Calculated properties

the Mo–(CH3)3CN bond scission step Mo((CH3)3CN)2(N(CH3)2)2* → Mo((CH3)3CN)(N(CH3)2)2* + (CH3)3CN* on an Mo(110) surface carrying 14.3 Al atoms nm⁻² (periodic surface cell of 1.75 square nanometres) was studied in harmonic transition-state theory on rev-vdW-DF2 (remark: this method missed its lab check on clean surfaces' barriers; the saddle has no imaginary mode on a rigid slab; may be too fast, as any rise to the separated fragments isn't counted), where its log10 of the forward rate constant in s⁻¹ at 200 °C equals 6.4, its log10 of the forward rate constant in s⁻¹ at 300 °C equals 7.4, its log10 of the forward rate constant in s⁻¹ at 400 °C equals 8.1 and its log10 of the fraction of gas-phase collisions with the surface that lead to reaction at 300 °C equals 0.0.